## ordered In₀.₆₂₅Ga₀.₃₇₅Sb [C2/m]
PBEsol results
DOS near E_F (about ±0.4 eV): 0.564 states/eV per atom

## Bi₂Ba₂S₇ [Imma]
PBEsol results
remark: doubtful
DOS near E_F (about ±0.4 eV): 0.245 states/eV per atom

## Fe₂Cu₂Sr₃O₅S₂ [I4/mmm], (001)-plane biaxial strain: -1%
r²SCAN results
DOS near E_F (about ±0.4 eV): 0.223 states/eV per atom
electron spin polarization in an energy window around E_F: -49.07 %
largest atomic spin magnetic moment: 3.940 Bohr magnetons
strain-induced change in total energy: 2.455 meV/atom
avg. in-plane stress (+ = tension): -2.446 GPa

## CuRh₅Mn₂ [I4/mmm]
PBEsol results
remark: not the ground state
DOS near E_F (about ±0.4 eV): 1.245 states/eV per atom
largest atomic spin magnetic moment: 2.966 Bohr magnetons